FeTaO4 (space group P2/c); r²SCAN+rVV10; density 7.70 g/cm³; energy above competing phases -2 meV/atom; cohesive energy 6.66 eV/atom